{"formula": "HfZrSe2Te2", "sg": "Pm", "xc": "rVV10", "ΔEf [eV per atom]": -1.04}
{"formula": "aluminium arsenate", "sg": "P21", "xc": "r2SCAN+D4", "ΔEf [eV per atom]": -2.17, "lab value": "AlAsO4 (P3121): formation enthalpy = -1431.1 kJ/mol (298.15 K)"}
{"formula": "W5RuIr4", "sg": "P4/mmm", "xc": "r2SCAN meta-GGA", "ΔEf [eV per atom]": -0.22}
{"formula": "SnZnSeTe", "sg": "P63mc", "case": "sheet, 1 layer", "xc": "r2SCAN meta-GGA", "remark": "doubtful: it includes the strain energy of another functional's geometry", "ΔEf [eV per atom]": -0.40}
{"formula": "TaNbWRu", "sg": "F-43m", "xc": "PET-MAD-S 1.6 (machine-learned potential)", "ΔEf [eV per atom]": -0.22}
{"formula": "Cd2Hg2ZnSe5", "sg": "Cm", "xc": "MACE-MPA-0 (machine-learned potential)", "ΔEf [eV per atom]": -0.48}
{"formula": "Ti4H3F5", "sg": "P-43m", "xc": "GGA-PBEsol", "ΔEf [eV per atom]": -1.64}
{"formula": "Mg2Sc3Ag", "sg": "P4/mmm", "xc": "rVV10", "remark": "doubtful: it includes the strain energy of another functional's geometry", "ΔEf [eV per atom]": -0.11}
{"formula": "HgZn3Te4", "sg": "Cm", "xc": "MACE-MPA-0 (machine-learned potential)", "ΔEf [eV per atom]": -0.41}
{"formula": "ZnCdSiF8", "sg": "Cm", "xc": "r2SCAN meta-GGA", "ΔEf [eV per atom]": -2.88}
{"formula": "LuAu4", "sg": "I4/m", "xc": "PET-OMat-S (machine-learned potential)", "ΔEf [eV per atom]": -0.62}
{"formula": "Mg3SiS", "sg": "Imma", "xc": "GGA-PBEsol", "ΔEf [eV per atom]": -0.46}
{"formula": "HfTaSi", "sg": "P4/nmm", "xc": "SCAN+rVV10", "ΔEf [eV per atom]": -0.66}
{"formula": "Rb3RhCl5F", "sg": "Cm", "xc": "rev-vdW-DF2", "remark": "doubtful: it includes the strain energy of another functional's geometry", "ΔEf [eV per atom]": -1.71}
{"formula": "SnGe2Se2Te", "sg": "P3m1", "xc": "GGA-PBEsol", "ΔEf [eV per atom]": -0.25}
{"formula": "Bi3S4", "sg": "R-3m", "case": "2D sheet, 1 layer thick", "xc": "r2SCAN meta-GGA", "remark": "doubtful: it includes the strain energy of another functional's geometry", "ΔEf [eV per atom]": -0.30}
{"formula": "PbTe2", "sg": "Pa-3", "xc": "GGA-PBEsol", "ΔEf [eV per atom]": -0.15}
{"formula": "TlHfSe2Cl", "sg": "P21/m", "xc": "HSE06 hybrid DFT", "ΔEf [eV per atom]": -1.36}
{"formula": "UMoB4", "sg": "Cmmm", "xc": "r2SCAN meta-GGA", "remark": "doubtful", "ΔEf [eV per atom]": -0.58}
{"formula": "CuAuInAlTe4", "sg": "I-4", "xc": "DFT-LDA", "ΔEf [eV per atom]": -0.23}
{"formula": "Ni3Pt5Si8Ge8", "sg": "I4/mmm", "xc": "r2SCAN+rVV10", "remark": "doubtful: it includes the strain energy of another functional's geometry", "ΔEf [eV per atom]": -0.30}
{"formula": "SnGe3P4", "sg": "C2/m", "xc": "r2SCAN+D3(BJ)", "ΔEf [eV per atom]": 0.04}
{"formula": "HfTe2Cl2", "sg": "C2/m", "xc": "r2SCAN+D3(BJ)", "ΔEf [eV per atom]": -1.29}
{"formula": "Sc2BiSe", "sg": "R3m", "xc": "MS-PBEl", "remark": "doubtful: it includes the strain energy of another functional's geometry", "ΔEf [eV per atom]": -1.11}
{"formula": "Na2AuSn3", "sg": "P63/mmc", "xc": "HSE06 hybrid DFT", "remark": "doubtful: it includes the strain energy of another functional's geometry", "ΔEf [eV per atom]": -0.27}
{"formula": "barium bismuthate", "sg": "P-1", "xc": "GGA-PBEsol", "ΔEf [eV per atom]": -1.94}
{"formula": "SrS3", "sg": "Aea2", "xc": "rSCAN", "remark": "doubtful: it includes the strain energy of another functional's geometry", "ΔEf [eV per atom]": -1.21}
{"formula": "Cr2Ga2Se3S3", "sg": "Cm", "xc": "r2SCAN+rVV10", "ΔEf [eV per atom]": -0.87}
{"formula": "K2CdGeSe4", "sg": "I-42m", "xc": "DFT-LDA", "remark": "doubtful: it includes the strain energy of another functional's geometry", "ΔEf [eV per atom]": -0.77}
{"formula": "Zr3In2Al", "sg": "P4/mmm", "xc": "r2SCAN+SOC", "remark": "doubtful: it includes the strain energy of another functional's geometry", "ΔEf [eV per atom]": -0.46}
{"formula": "AuIn2", "sg": "Fm-3m", "xc": "r2SCAN meta-GGA", "ΔEf [eV per atom]": -0.31, "lab value": "formation enthalpy = -0.26 eV/atom (298.15 K)"}
{"formula": "TiNiSi-type LaPdSn", "xc": "rev-vdW-DF2", "remark": "doubtful: it includes the strain energy of another functional's geometry", "ΔEf [eV per atom]": -0.85}